Experiment gives SbCl3 (Pnma) a formation enthalpy of -382.11 kJ/mol (298 K). antimonous chloride (I$\bar{4}$3m) was studied in r2SCAN meta-GGA, where its energy of formation equals -1.0 eV/atom.

Within r2SCAN+U, Cs$_9$Ni$_8$O$_{17}$ (Imm2) is found to have a largest atomic moment of 0.88 μB, a magnetisation of 0.00 T and a lead of parallel spins over the best other order of -6 meV per magnetic atom.